Calculated properties

According to HSE06 on r2SCAN geometries, an O atom (bonded to 2 In, 1 Ga and 1 Zn; 2.65 Å from the defect) at an O vacancy holding two H (charge +2; as one H on metal and a hydroxyl; the missing O was bonded to 1 Ga and 2 Zn; nearest metals Ga at 1.8 Å, Zn at 2.5 Å, Zn at 2.8 Å, In at 3.1 Å and Ga at 3.7 Å) in amorphous InGaZnO4 of low density (4.75 g/cm³) (remark: such values missed their lab check; a learned potential made the glass) has an electric quadrupole coupling constant C_Q of the O-17 nucleus of -2.38 MHz.